Simulation summary

compound	space group	functional	result
PdPtS2	No. 47	mBJ	calculated TB-mBJ direct–fundamental bandgap difference ΔEg 0.00 eV
cubic BaF2	Fm-3m	DD-r²SCANH with spin-orbit coupling	DD-r2SCANH minimum direct gap minus fundamental gap 0.11 eV